DFT (r2SCAN) gives an O atom (bonded to 1 In and 3 Zn; 2.99 Å from the defect) at an O vacancy holding one H (charge -1; as H on metal; the missing O was bonded to 4 In; nearest metals In at 1.9 Å, In at 2.2 Å, In at 2.3 Å, In at 2.7 Å and Zn at 2.9 Å) in amorphous InZnO_x (In/Zn = 1/2) (remark: not checked against measurements; a learned potential made the glass; it may ionize in a larger cell; metals trap two of the electrons, and in HSE06 such forms are almost never as stable as charge +1; without the cell's charged background, about 0.2 eV higher per unit of positive charge; with the core hole its sign may differ) an initial-state ΔBE(O 1s) vs. the O mean in the defect-free film of -0.14 eV and an initial-state oxygen 1s core-electron binding energy minus that of the same atom without the defect of 0.00 eV.
DFT (r2SCAN) gives an O atom (bonded to 3 In and 1 Zn; to 4 In and 1 Zn without the defect; 3.34 Å from the defect) at an O vacancy (charge +2; the missing O was bonded to 4 In; nearest metals In at 2.1 Å, In at 2.2 Å, In at 2.4 Å, In at 2.8 Å and In at 3.6 Å) in amorphous InZnO_x (In/Zn = 5/1) (remark: not checked against measurements; a learned potential made the glass; without the cell's charged background, about 0.2 eV higher per unit of positive charge; with the core hole its sign may differ) an initial-state ΔBE(O 1s) vs. the O mean in the defect-free film of 0.04 eV and an initial-state oxygen 1s core-electron binding energy minus that of the same atom without the defect of 0.21 eV.
DFT (r2SCAN) gives an O atom (bonded to 2 In and 1 Zn; 3.43 Å from the defect) at interstitial H (charge -1; as H on metal; nearest metals Zn at 1.7 Å, Zn at 1.7 Å, Zn at 2.4 Å, Zn at 2.5 Å and Zn at 3.0 Å) in amorphous InGaZnO4 generated with a cooling rate of 270 K/ps (remark: not checked against measurements; a learned potential made the glass; usually not the lowest form at this charge; without the cell's charged background, about 0.2 eV higher per unit of positive charge; with the core hole its sign may differ) an initial-state ΔBE(O 1s) vs. the O mean in the defect-free film of -0.46 eV and an initial-state oxygen 1s core-electron binding energy minus that of the same atom without the defect of 0.04 eV.
DFT (r2SCAN) predicts that an O atom (bonded to 1 In and 2 Ga; 2.44 Å from the defect) at interstitial H (charge -1; as a hydroxyl; nearest metals Ga at 2.4 Å, Zn at 2.6 Å, In at 2.9 Å, Zn at 3.0 Å and Zn at 3.0 Å) in amorphous In-Ga-Zn-O (In:Ga:Zn = 1:3:2) (remark: not checked against measurements; a learned potential made the glass; metals trap two of the electrons, and in HSE06 such forms are almost never as stable as charge +1; includes a lasting rearrangement of the glass; without the cell's charged background, about 0.2 eV higher per unit of positive charge; with the core hole its sign may differ) has an initial-state ΔBE(O 1s) vs. the O mean in the defect-free film of 0.14 eV and an initial-state oxygen 1s core-electron binding energy minus that of the same atom without the defect of 0.22 eV.
DFT (r2SCAN) predicts that an O atom (bonded to 1 In and 3 Zn; 3.49 Å from the defect) at interstitial H (charge -1; as a hydroxyl; nearest metals Zn at 2.3 Å, In at 2.4 Å, In at 2.7 Å, In at 2.8 Å and In at 3.0 Å) in amorphous In-Ga-Zn-O (In:Ga:Zn = 3:1:2) (remark: not checked against measurements; a learned potential made the glass; metals trap two of the electrons, and in HSE06 such forms are almost never as stable as charge +1; includes a lasting rearrangement of the glass; without the cell's charged background, about 0.2 eV higher per unit of positive charge; with the core hole its sign may differ) has an initial-state ΔBE(O 1s) vs. the O mean in the defect-free film of 0.24 eV and an initial-state oxygen 1s core-electron binding energy minus that of the same atom without the defect of 0.09 eV.
DFT (r2SCAN) predicts that an O atom (bonded to 3 Ga; 2.75 Å from the defect) at an O vacancy (charge +2; the missing O was bonded to 3 Ga; nearest metals Ga at 2.2 Å, Ga at 2.4 Å, Ga at 2.7 Å, Ga at 3.4 Å and Ga at 3.5 Å) in a-Ga2O3 (remark: not checked against measurements; a learned potential made the glass; without the cell's charged background, about 0.2 eV higher per unit of positive charge; with the core hole its sign may differ) has an initial-state ΔBE(O 1s) vs. the O mean in the defect-free film of 0.24 eV and an initial-state oxygen 1s core-electron binding energy minus that of the same atom without the defect of 0.35 eV.
DFT (r2SCAN) predicts that an O atom (bonded to 1 In and 2 Ga; 3.63 Å from the defect) (the lower in shift of 2 such) at an O vacancy holding two H (charge 0; as two H on metals; the missing O was bonded to 1 Ga and 3 Zn; nearest metals Zn at 1.7 Å, Zn at 1.9 Å, Zn at 1.9 Å, Ga at 2.4 Å and In at 3.5 Å) in amorphous In-Ga-Zn-O (In:Ga:Zn = 1:2:1) (remark: not checked against measurements; a learned potential made the glass; includes a lasting rearrangement of the glass; with the core hole its sign may differ) has an initial-state ΔBE(O 1s) vs. the O mean in the defect-free film of 0.05 eV and an initial-state oxygen 1s core-electron binding energy minus that of the same atom without the defect of 0.34 eV.
DFT (r2SCAN) predicts that an O atom (bonded to 2 In and 1 Ga; 2.75 Å from the defect) at interstitial H (charge -1; as a hydroxyl; nearest metals In at 2.5 Å, Zn at 2.7 Å, In at 2.7 Å, In at 2.8 Å and Zn at 3.1 Å) in amorphous In-Ga-Zn-O (In:Ga:Zn = 3:1:1) (remark: not checked against measurements; a learned potential made the glass; it may ionize in a larger cell; metals trap two of the electrons, and in HSE06 such forms are almost never as stable as charge +1; without the cell's charged background, about 0.2 eV higher per unit of positive charge; with the core hole its sign may differ) has an initial-state ΔBE(O 1s) vs. the O mean in the defect-free film of -0.02 eV and an initial-state oxygen 1s core-electron binding energy minus that of the same atom without the defect of 0.01 eV.
DFT (r2SCAN) predicts that an O atom (bonded to 2 In, 1 Ga and 1 Zn; 3.40 Å from the defect) at interstitial H (charge -1; as a hydroxyl; nearest metals In at 2.5 Å, Zn at 2.5 Å, In at 2.9 Å, Zn at 3.0 Å and In at 3.2 Å) in amorphous In-Ga-Zn-O (In:Ga:Zn = 2:2:1) (remark: not checked against measurements; a learned potential made the glass; metals trap two of the electrons, and in HSE06 such forms are almost never as stable as charge +1; includes a lasting rearrangement of the glass; without the cell's charged background, about 0.2 eV higher per unit of positive charge; with the core hole its sign may differ) has an initial-state ΔBE(O 1s) vs. the O mean in the defect-free film of -0.29 eV and an initial-state oxygen 1s core-electron binding energy minus that of the same atom without the defect of -0.03 eV.
DFT (r2SCAN) predicts that an O atom (bonded to 1 In and 3 Zn; to 1 In and 2 Zn without the defect; 3.19 Å from the defect) at interstitial H (charge -1; as a hydroxyl; nearest metals Zn at 2.3 Å, Zn at 2.5 Å, Zn at 2.6 Å, In at 2.9 Å and Zn at 2.9 Å) in amorphous In-Ga-Zn oxide (In:Ga:Zn = 1:1:2) (remark: not checked against measurements; a learned potential made the glass; it may ionize in a larger cell; metals trap two of the electrons, and in HSE06 such forms are almost never as stable as charge +1; includes a lasting rearrangement of the glass; without the cell's charged background, about 0.2 eV higher per unit of positive charge; with the core hole its sign may differ) has an initial-state ΔBE(O 1s) vs. the O mean in the defect-free film of 0.23 eV and an initial-state oxygen 1s core-electron binding energy minus that of the same atom without the defect of 0.79 eV.
DFT (r2SCAN) gives an O atom (bonded to 1 In and 2 Ga; 3.39 Å from the defect) at interstitial H (charge +1; as a hydroxyl; nearest metals Ga at 2.4 Å, In at 2.7 Å, In at 2.7 Å, Ga at 2.9 Å and Ga at 3.1 Å) in amorphous In-Ga-Zn oxide (In:Ga:Zn = 4:1:1) (remark: not checked against measurements; a learned potential made the glass; without the cell's charged background, about 0.2 eV higher per unit of positive charge; with the core hole its sign may differ) an initial-state ΔBE(O 1s) vs. the O mean in the defect-free film of 0.42 eV and an initial-state oxygen 1s core-electron binding energy minus that of the same atom without the defect of -0.01 eV.
DFT (r2SCAN) predicts that an O atom (bonded to 1 In and 3 Zn; 3.80 Å from the defect) at an O vacancy (charge 0; the missing O was bonded to 1 In, 1 Ga and 2 Zn; nearest metals Ga at 1.5 Å, In at 2.0 Å, Zn at 2.1 Å, Zn at 2.8 Å and Zn at 2.9 Å) in amorphous In-Ga-Zn-O (In:Ga:Zn = 5:1:6) (remark: not checked against measurements; a learned potential made the glass; with the core hole its sign may differ) has an initial-state ΔBE(O 1s) vs. the O mean in the defect-free film of 0.21 eV and an initial-state oxygen 1s core-electron binding energy minus that of the same atom without the defect of -0.22 eV.
DFT (r2SCAN) predicts that an O atom (bonded to 2 In and 2 Zn; 3.47 Å from the defect) at interstitial H (charge -1; as a hydroxyl; nearest metals Zn at 2.6 Å, In at 2.7 Å, In at 2.8 Å, Zn at 2.9 Å and In at 3.1 Å) in amorphous InZnO_x (In/Zn = 2/1) (remark: not checked against measurements; a learned potential made the glass; it may ionize in a larger cell; metals trap two of the electrons, and in HSE06 such forms are almost never as stable as charge +1; without the cell's charged background, about 0.2 eV higher per unit of positive charge; with the core hole its sign may differ) has an initial-state ΔBE(O 1s) vs. the O mean in the defect-free film of -0.09 eV and an initial-state oxygen 1s core-electron binding energy minus that of the same atom without the defect of 0.09 eV.
DFT (r2SCAN) predicts that an O atom (bonded to 1 In and 3 Zn; 3.65 Å from the defect) at an O vacancy holding two H (charge +2; as one H on metal and a hydroxyl; the missing O was bonded to 2 In and 1 Zn; nearest metals Zn at 1.9 Å, In at 2.0 Å, In at 2.3 Å, In at 3.2 Å and In at 3.4 Å) in amorphous InZnO_x (In/Zn = 1/1) (remark: not checked against measurements; a learned potential made the glass; without the cell's charged background, about 0.2 eV higher per unit of positive charge; with the core hole its sign may differ) has an initial-state ΔBE(O 1s) vs. the O mean in the defect-free film of 0.43 eV and an initial-state oxygen 1s core-electron binding energy minus that of the same atom without the defect of 0.05 eV.
DFT (r2SCAN) predicts that an O atom (bonded to 2 In and 1 Ga; 3.74 Å from the defect) at interstitial H (charge -1; as H on metal; nearest metals Ga at 1.8 Å, In at 2.0 Å, Zn at 2.5 Å, In at 3.1 Å and Ga at 3.2 Å) in amorphous In-Ga-Zn-O (In:Ga:Zn = 2:1:1) (remark: not checked against measurements; a learned potential made the glass; usually not the lowest form at this charge; without the cell's charged background, about 0.2 eV higher per unit of positive charge; with the core hole its sign may differ) has an initial-state ΔBE(O 1s) vs. the O mean in the defect-free film of 0.01 eV and an initial-state oxygen 1s core-electron binding energy minus that of the same atom without the defect of 0.25 eV.
DFT (r2SCAN) gives an O atom (bonded to 4 In; 3.41 Å from the defect) at an O vacancy (charge +2; the missing O was bonded to 3 In; nearest metals In at 2.2 Å, In at 2.6 Å, In at 2.7 Å, In at 3.4 Å and In at 3.7 Å) in a-In2O3 (remark: not checked against measurements; a learned potential made the glass; includes a lasting rearrangement of the glass; without the cell's charged background, about 0.2 eV higher per unit of positive charge; with the core hole its sign may differ) an initial-state ΔBE(O 1s) vs. the O mean in the defect-free film of 0.51 eV and an initial-state oxygen 1s core-electron binding energy minus that of the same atom without the defect of 0.27 eV.
DFT (r2SCAN) gives an O atom (bonded to 3 Ga; 2.34 Å from the defect) at an O vacancy (charge +2; the missing O was bonded to 3 Ga and 1 Zn; nearest metals Ga at 2.1 Å, Ga at 2.3 Å, Ga at 2.8 Å, Zn at 2.9 Å and Ga at 3.1 Å) in amorphous GaZnO_x (Ga/Zn = 5/1) (remark: not checked against measurements; a learned potential made the glass; includes a lasting rearrangement of the glass; without the cell's charged background, about 0.2 eV higher per unit of positive charge; with the core hole its sign may differ) an initial-state ΔBE(O 1s) vs. the O mean in the defect-free film of 0.82 eV and an initial-state oxygen 1s core-electron binding energy minus that of the same atom without the defect of 0.50 eV.
DFT (r2SCAN) predicts that an O atom (bonded to 1 In, 1 Ga and 2 Zn; to 2 In, 1 Ga and 1 Zn without the defect; 2.44 Å from the defect) at interstitial H (charge -1; as H on metal; nearest metals In at 1.9 Å, In at 2.1 Å, Ga at 2.2 Å, Zn at 3.0 Å and Zn at 3.1 Å) in amorphous In-Ga-Zn oxide (In:Ga:Zn = 5:1:3) (remark: not checked against measurements; a learned potential made the glass; usually not the lowest form at this charge; without the cell's charged background, about 0.2 eV higher per unit of positive charge; with the core hole its sign may differ) has an initial-state ΔBE(O 1s) vs. the O mean in the defect-free film of 0.08 eV and an initial-state oxygen 1s core-electron binding energy minus that of the same atom without the defect of 0.06 eV.
DFT (r2SCAN) gives an O atom (of a hydroxyl; neighbours In at 2.09 Å (which has 5 O), In at 2.15 Å (6 O); H at 0.977 Å; 0.98 Å from the defect) at an O vacancy holding two H (charge +2; as one H on metal and a hydroxyl; the missing O was bonded to 1 In and 2 Ga; nearest metals Ga at 1.8 Å, In at 2.1 Å, Ga at 2.2 Å, In at 3.3 Å and Ga at 3.6 Å) in amorphous InGaO_x (In/Ga = 1/2) (remark: not checked against measurements; a learned potential made the glass; the structure isn't a minimum in HSE06; without the cell's charged background, about 0.2 eV higher per unit of positive charge; with the core hole its sign may differ) an initial-state ΔBE(O 1s) vs. the O mean in the defect-free film of 0.05 eV and an initial-state oxygen 1s core-electron binding energy minus that of the same atom without the defect of 0.87 eV.
DFT (r2SCAN) gives an O atom (bonded to 3 In; 3.84 Å from the defect) at an O vacancy (charge 0; the missing O was bonded to 3 In; nearest metals In at 1.8 Å, In at 1.8 Å, In at 3.0 Å, In at 3.2 Å and In at 3.5 Å) in amorphous In-Ga-Zn-O (In:Ga:Zn = 10:1:1) (remark: not checked against measurements; a learned potential made the glass; with the core hole its sign may differ) an initial-state ΔBE(O 1s) vs. the O mean in the defect-free film of -0.37 eV and an initial-state oxygen 1s core-electron binding energy minus that of the same atom without the defect of -0.14 eV.
DFT (r2SCAN) gives an O atom (bonded to 1 Ga and 3 Zn; 3.14 Å from the defect) at an O vacancy (charge +2; the missing O was bonded to 4 Zn; nearest metals Zn at 2.1 Å, Zn at 2.3 Å, Zn at 2.3 Å, Zn at 2.4 Å and Zn at 2.9 Å) in amorphous Ga-Zn oxide (Ga:Zn = 1:5) (remark: not checked against measurements; a learned potential made the glass; without the cell's charged background, about 0.2 eV higher per unit of positive charge; with the core hole its sign may differ) an initial-state ΔBE(O 1s) vs. the O mean in the defect-free film of 0.74 eV and an initial-state oxygen 1s core-electron binding energy minus that of the same atom without the defect of 0.35 eV.
DFT (r2SCAN) predicts that an O atom (bonded to 3 Ga; 2.64 Å from the defect) at an O vacancy (charge +2; the missing O was bonded to 3 Ga; nearest metals Ga at 2.0 Å, Ga at 2.2 Å, Ga at 2.3 Å, Ga at 3.2 Å and Ga at 3.9 Å) in amorphous InGaO_x (In/Ga = 1/5) (remark: not checked against measurements; a learned potential made the glass; without the cell's charged background, about 0.2 eV higher per unit of positive charge; with the core hole its sign may differ) has an initial-state ΔBE(O 1s) vs. the O mean in the defect-free film of 0.81 eV and an initial-state oxygen 1s core-electron binding energy minus that of the same atom without the defect of 0.05 eV.
DFT (r2SCAN) gives an O atom (bonded to 1 Ga and 2 Zn; 2.64 Å from the defect) at interstitial H (charge +1; as a hydroxyl; nearest metals Ga at 2.4 Å, Zn at 2.6 Å, Zn at 2.7 Å, Zn at 2.8 Å and Ga at 3.2 Å) in amorphous In-Ga-Zn-O (In:Ga:Zn = 1:3:6) (remark: not checked against measurements; a learned potential made the glass; without the cell's charged background, about 0.2 eV higher per unit of positive charge; with the core hole its sign may differ) an initial-state ΔBE(O 1s) vs. the O mean in the defect-free film of 0.39 eV and an initial-state oxygen 1s core-electron binding energy minus that of the same atom without the defect of 0.48 eV.
DFT (r2SCAN) gives an O atom (bonded to 2 In and 1 Zn; 3.00 Å from the defect) at an O vacancy (charge +2; the missing O was bonded to 1 In and 3 Zn; nearest metals In at 2.0 Å, Zn at 2.4 Å, Zn at 2.4 Å, Zn at 2.5 Å and Zn at 3.1 Å) in amorphous In-Ga-Zn-O (In:Ga:Zn = 1:1:4) (remark: not checked against measurements; a learned potential made the glass; without the cell's charged background, about 0.2 eV higher per unit of positive charge; with the core hole its sign may differ) an initial-state ΔBE(O 1s) vs. the O mean in the defect-free film of -0.18 eV and an initial-state oxygen 1s core-electron binding energy minus that of the same atom without the defect of 0.07 eV.